Compound & Case & Functional & Remark & Quadrupole coupling C_Q of ¹⁷O [MHz] & Field-gradient asymmetry η \\
\hline
amorphous InGaZnO4 & O atom (bonded to 2 Ga and 2 Zn; to 1 In, 2 Ga and 2 Zn without the defect; 2.69 Å from the defect) at an O vacancy holding one H (charge -1; as H on metal; the missing O was bonded to 1 In and 3 Ga; nearest metals Ga at 2.0 Å, Ga at 2.2 Å, Ga at 2.5 Å, In at 2.5 Å and In at 2.9 Å) & DFT-r2SCAN & such values missed their lab check; a learned potential made the glass; metals trap two of the electrons, and in HSE06 such forms are almost never as stable as charge +1 & -2.27 & 0.32 \\